Simulation summary

r²SCAN gives an In atom (bonded to 5 O and 1 H; to 6 O without the defect; 2.36 Å from the defect) (the lower in shift of 2 such) at an O vacancy holding two H (charge +2; as one H on metal and a hydroxyl; the missing O was bonded to 2 In and 2 Ga; nearest metals Ga at 1.8 Å, In at 2.4 Å, Ga at 2.4 Å, In at 2.4 Å and Ga at 3.4 Å) in non-crystalline In-Ga oxide of metal composition In:Ga = 3:1 (remark: not checked against measurements; a learned potential made the glass; without the cell's charged background, about 0.2 eV higher per unit of positive charge; with the core hole its sign may differ) an In 1s binding energy shift in the initial-state approximation, relative to the In mean in the pristine film of 0.10 eV and an initial-state chemical shift of the In 1s XPS binding energy from the same atom's defect-free value of 0.33 eV.
r2SCAN+rVV10 gives the Sb_2 cluster on W(110) with a 1/2 ML (2×1) O overlayer in threefold hollows (most stable cluster geometry obtained, surface reaction not included) (remark: this method missed its lab check) an Eb = [n E_adatom/slab − E_cluster/slab − (n − 1) E_slab]/n of -0.06 eV, a ΔE for detaching one adatom to infinite separation on the surface of -0.11 eV and a cohesive energy per atom of the adsorbed cluster, including its bonding to the surface, vs. free atoms (positive = bound) of 3.38 eV.
ωB97M-V//ωB97X-D3(BJ) gives the ligand redistribution InCl3(g) + SiF4(g) → InCl2F(g) + SiClF3(g) a transmission coefficient κ (Eckart tunneling, highest TS, 100 °C) of 1, a transmission coefficient κ (Eckart tunneling, highest TS, 200 °C) of 1, a transmission coefficient κ (Eckart tunneling, highest TS, 300 °C) of 1 and a transmission coefficient κ (Eckart tunneling, highest TS, 400 °C) of 1.
r²SCAN gives V_Al near the Al2O3/Al0.25Ga0.75N(0001) interface (4.1 Å into Al0.25Ga0.75N from interface 2, N-polarity (000-1) face of Al0.25Ga0.75N touching Al2O3, 4 bonds to N) (remark: one site in one model; the defect moves or rebonds away from this site; a broken-symmetry spin state; the same calculation in HSE06 missed its lab check) a defect effective U parameter centered on charge state +2 of -0.43 eV and a defect effective U parameter centered on charge state +1 of 0.15 eV.
PW6B95-D3(BJ)//ωB97X-D3(BJ) predicts that the Ta(CH3)3Cl2···GeH2 reactant complex on the gas-phase insertion pathway to Ta(GeH2CH3)(CH3)2Cl2 (spin singlet) (remark: not checked against measurements) has a H − H(separated reactants) at 298 K of -105.4 kJ/mol.
HSE gives the Si_Hf-Si_Hf associate in ferroelectric orthorhombic HfO2 (charge -1, spin 1/2, about C1 symmetry, nucleus: Si with 3 O at 1.65 to 1.69 Å, part of the defect and with the most spin) (remark: this charge is never the stable one; the electron may be partly the host's own) a spin density integrated over the atom's Voronoi cell of 0.614 electrons, an integrated s spin density inside the atomic PAW sphere of 0.162 electrons, an integrated p spin density inside the atomic PAW sphere of 0.173 electrons and a d contribution to the site's PAW-sphere spin magnetisation of 0.011 electrons.
ωB97M-V/SMD//B3LYP-D4 with no outer waters gives the aqueous conversion of [TiCl3(OH)(H2O)2]⁻ (octahedral, doublet) to [TiCl3(OH)(H2O)]⁻ (trigonal bipyramidal, doublet) (balanced by liquid water) (remark: not checked against measurements) a standard Gibbs energy difference (products − reactants) at 25 °C of 14.0 kJ/mol.
HSE06 ΔSCF on r2SCAN+rVV10 geometries gives a surface Ti atom (bonded to 5 O, and to Cl of the adsorbate; 0.8 Å below the adsorbate-free surface's top heavy atom) beside intact adsorbed Si2Cl6 on clean anatase-TiO2(101) slab (areal coverage of 0.86 per square nanometer) (remark: its lab check passed, but had no case like this; at best metastable, as a reacted form is lower; less sure for a transition metal in a compound) a ΔBE(Ti 2p3/2) vs. the substrate peak of -0.18 eV.
HSE predicts that O interstitial near the amorphous HfO2/amorphous InGa3Zn2O8 interface (d = 0.0 Å from interface 2 into the a-HfO2, bonded to 2 O (charge +2), bonded to 2 Hf, 1 In and 1 Zn (charge -2)) (remark: one site in one model; shallow levels aren't counted; includes a wider rearrangement of the stack; the defect moves or rebonds away from this site; its depth differs with its charge) has a most stable defect charge state with the Fermi energy at the amorphous InGa3Zn2O8 valence-band edge of 2 e and a most stable charge state when EF lies at the CBM of a-InGa3Zn2O8 of -2 e.
r²SCAN gives the Co_i defect in cubic InAl3As4 [#215] (ordered phase of the alloy) a cobalt Bader net charge at a total defect charge of +2 of 0.50 e, a cobalt Bader net charge at a total defect charge of +1 of 0.18 e, a cobalt Bader net charge at a total defect charge of 0 of -0.30 e and a cobalt Bader net charge at a total defect charge of -1 of -0.66 e.
LC-ωPBE predicts that a Ga dangling bond back-bonded to three N atoms near the interface of SiO2 on the polar faces of GaN (0.7 Å into the GaN from interface 1, the Ga face, (0001), of GaN against SiO2, total charge 0, reaction: among the atoms of Ga• + H2S, a step that breaks Ga-O, Ga-O and S-H and forms Ga-H and Ga-S) (remark: one path at one site in one model; not checked against measurements) has an initial-state energy on the reaction path, measured from the bare neutral dangling bond and isolated H2S of 0.88 eV and a relative energy of the final state (zero: separated neutral dangling bond and H2S gas molecule) of -0.47 eV.
PBE0-D3(BJ) on r2SCAN+rVV10 geometries gives one Ar atom in a-HfAl2O5 (deepest energy well in a single cell, centered 0.64 Å from the closest atom of the undisturbed matrix, with a closest contact of 2.63 Å between Ar and Al) (remark: not checked against measurements; a learned potential made the glass; bonds of the glass change) an incorporation energy relative to the isolated gas species (negative if bound) of 1.17 eV.
optB86b-vdW on r2SCAN geometries predicts that dissolved Rh in RuTi [Pm-3m] (rich limits set by the pure elements or spontaneous vacancies, ignoring other compounds) (remark: the same calculation in r2SCAN missed its lab check; this route is in doubt) has an equilibrium Ea for Ru-vacancy-assisted diffusion from the ground-state site, Ru-rich of 6.65 eV, an equilibrium activation energy for diffusion by the Ti vacancy mechanism, relative to its most stable site (Ru-rich limit) of 5.43 eV, an equilibrium activation energy for diffusion by the Ru vacancy mechanism, relative to its most stable site (Ti-rich limit) of 5.12 eV and an equilibrium Ea for Ti-vacancy-assisted diffusion from the ground-state site, Ti-rich of 10.02 eV.
ωB97X-D3(BJ) predicts that gaseous Mg(OH)(hfac) (name: (hexafluoroacetylacetonato)(hydroxo)magnesium) has a Hirshfeld charge of the magnesium atom of 0.70 e, a q_Hirshfeld(OH) of -0.39 e and a summed Hirshfeld atomic charges of the hexafluoroacetylacetonato ligand of -0.31 e.
harmonic transition-state theory on optB88-vdW//rev-vdW-DF2 gives SiH3N(CH3)2* → N(CH3)2* + SiH3* on silicon-terminated tetragonal MoSi2(112) with 1.8 preadsorbed C6H6/nm² (1.65 nm² of surface per periodic cell) (remark: the same calculation in rev-vdW-DF2 missed its lab check on clean surfaces' barriers; an adsorbed state may be short-lived; the barrier may be too high, as the path starts above the reactants' lowest state; the surface itself rearranges; may be too fast, as any rise to the separated fragments isn't counted) a base-10 logarithm of the forward reaction rate constant in s⁻¹ at 200 °C of 1.1, a base-10 logarithm of the forward reaction rate constant in s⁻¹ at 300 °C of 3.1 and a base-10 logarithm of the forward reaction rate constant in s⁻¹ at 400 °C of 4.6.
rev-vdW-DF2 gives the reaction Ru(CH2CHCHCH2)(PhEt)* → Ru(CH2CHCHCH)(PhEt)* + H* on Ru(10-15) precovered with 1.2 PhEt per nm² (1.69 nm² cell, PhEt: ethylbenzene) (remark: this method missed its lab check on clean surfaces' barriers) a transition-state energy referenced to the vapour-phase reactant of -4.56 eV.
HISS predicts that the F_i-Li_Ga associate in hexagonal GaN (total spin moment of 1 μB in the -2 charge state and 0 μB in the -3 charge state) (remark: the pair isn't bound at some charges; this method missed its lab check) has a charge-state transition level (2-/3-) referenced to the VBM of 2.80 eV and a charge-state transition level (2-/3-) under the CBM of 1.26 eV.
r2SCAN on r2SCAN+rVV10 geometries predicts that an N atom (in C8H24N4Ta; bonded to 2 C and Ta; N-C 1.45 to 1.46 Å, N-Ta 1.96 Å; one of 2 alike) of the adsorbed product of the step Ta(NMe2)5 → Ta(NMe2)4* + NMe2* on clean Ge(100)-p(2×2) surface with asymmetric dimers (areal coverage of 0.78 per square nanometer) (remark: the product may have lower forms) has a Bader effective charge of nitrogen in the ground state of -1.25 e, a net Bader charge of the core-ionized nitrogen atom, core-hole charge included of -1.19 e, a ΔN_Bader of the adsorbate (core-hole state minus ground state, overestimates charge transfer) of 0.34 and a peak-to-peak variation of the initial-state nitrogen 1s shift among like atoms of 0.12 eV.
RPBE//rev-vdW-DF2 predicts that the reaction dmap* → CH3N(CH3)CH2C(CH3)O* + H* on Al/Cu-terminated θ-CuAl2(101) (dmap: 1-dimethylamino-2-propoxide) (remark: the barrier may be too low, as DFT didn't follow the whole path) has an activation barrier relative to the adsorbed reactant of 1.67 eV.
PBEsol on HSE06 geometries predicts that the Va_Ga-Te_P associate in cubic GaP (charge -1, spin 1/2, about Cs symmetry, nucleus: P with 3 Ga at 2.35 Å, with the most spin) (remark: the isotropic part lacks core polarization; in a test radical the isotropic part was over 25% off the all-electron value) has an A_iso(³¹P) of 289 MHz and an anisotropic part of the ³¹P hyperfine tensor, (A∥ − a_iso)/2 of 154 MHz.
r2SCAN on PBEsol geometries predicts that Re randomly substituted for Ti in orthorhombic TiSi2 [#70] (11.9 defects per 100 lattice sites, i.e. 36% of the Ti sublattice) has an approximate Ti share of the projected DOS at the Fermi level of 55 %, an approximate Si share of the projected DOS at the Fermi level of 15 % and an approximate Re share of the projected DOS at the Fermi level of 30 %.
r²SCAN predicts that a Zn atom (bonded to 5 O; 3.71 Å from the defect) at interstitial H (charge +1; as a hydroxyl; nearest metals Zn at 2.4 Å, Zn at 2.5 Å, Zn at 2.5 Å, In at 2.6 Å and In at 2.7 Å) in amorphous In-Ga-Zn-O (In:Ga:Zn = 5:1:3) (remark: such values missed their lab check; a learned potential made the glass; the structure isn't a minimum in HSE06; includes a lasting rearrangement of the glass) has a C_Q(⁶⁷Zn) of 17.3 MHz and an EFG asymmetry parameter η of 0.88.
r2SCAN+rVV10 gives one Ag adatom at the A step of Ir(111), the step with a square microfacet (remark: this method missed its lab check on metal adatoms) an adatom adsorption energy at the lower step edge, referenced to the isolated atom (negative if bound) of -3.751 eV.
HSE06 on r2SCAN geometries gives an O atom (bonded to 2 Ga and 1 Zn; 2.62 Å from the defect) at interstitial H (charge -1; as a hydroxyl; nearest metals Ga at 2.4 Å, Zn at 2.7 Å, Ga at 2.8 Å, Ga at 3.0 Å and Ga at 3.0 Å) in non-crystalline Ga-Zn oxide of metal composition Ga:Zn = 2:1 (remark: such values missed their lab check; a learned potential made the glass; metals trap two of the electrons) a nuclear quadrupole coupling constant C_Q of ¹⁷O of 5.61 MHz.